First-principles data

crystal & symmetry & system & theory & remark & result \\
\hline
SnGeSi$_2$O$_8$ & C2, no. 5 & - & DFT (PBE) & - & volume 16.3 Å³ per atom \\
InCl (100) & Cmcm, no. 63 & 4.3 Å slab & DFT (LDA) & - & ionization potential 5.69 eV \\
WS3 & P4/ncc & sheet, 1 layer & DFT (LDA) & - & calculated band gap 1.22 eV \\
Pb3ZrHfSnO9 & Pm & - & DFT (PBE) & - & hole mass (harmonic mean over directions) 0.740 m_e \\
LiP5 & Pna21 & Ge substituting for P (site 5 of 5), 1 in 20 & DFT (PBEsol) & doubtful: it includes the strain energy of another functional's geometry & substitution energy 1.05 eV \\
Na$_2$LiGa$_3$S$_3$Se$_3$ (10$\bar{1}$0) & P31m, no. 157 & 11.1 Å slab & PBE+D3(BJ) & doubtful: the cells may differ in a second way, such as a distortion that only some of them made, so their differences needn't come from the stated change & electron affinity 4.01 eV \\
NbSSe & R3m, no. 160 & freestanding sheet, layer count 2 & PBE+D3(BJ) & doubtful & work function 5.64 eV \\
YTeF (100) & P4/nmm, no. 129 & 12.2 Å slab & PET-MAD-S 1.6 (machine-learned potential) & - & surface energy 0.51 J/m² \\
SiGe & Pm, no. 6 & neutral missing Ge atom (site 1 of 8), 32-atom supercell, Si-rich conditions & DFT (r2SCAN) & doubtful: it includes the strain energy of another functional's geometry & defect formation energy 3.20 eV \\
Sr$_3$CaHF$_7$ & Amm2, no. 38 & - & HSE06@PBE & - & calculated widest gap near the Fermi level 6.256 eV; calculated gap between filled and empty levels 6.256 eV \\
Ti2CoCu & P21/m & (010) surface, 7.5 Å film & DFT (PBEsol) & - & density of states within about 0.2 eV of the Fermi level 1.018 states/eV per atom \\
Li$_3$NbS$_4$ & P$\bar{4}$3m, no. 215 & - & GW (G₀W₀@PBE) & - & calculated band gap 5.09 eV \\
Hf$_4$CN$_2$ (100) & I4/mmm, no. 139 & 4.5 Å slab & DFT (r2SCAN) & - & work function 2.81 eV \\
CdI$_2$ & - & substitutional Al impurity at the Cd site in a sheet, doped with 25% aluminum, biaxially strained in-plane by +2.25% & DFT (PBEsol) & doubtful: the moment doesn't fit the electron count, so bands are partly filled on this k-mesh & net spin moment of the cell 0.891 μB; largest spin moment on one atom 0.200 μB \\
InAl$_2$P$_2$As & P3m1, no. 156 & - & DFT (PBE) & - & mean electronic relative permittivity 9.279 \\
Sb$_2$STe$_2$ & R3m, no. 160 & - & SevenNet-l3i5+D3(BJ) (machine-learned potential) & - & shear modulus (Hill average) 16.92 GPa; Young's modulus (Hill average) 45.60 GPa; elastic constant C11 78.59 GPa; elastic constant C12 42.01 GPa; elastic constant C13 41.01 GPa; elastic constant C33 53.62 GPa \\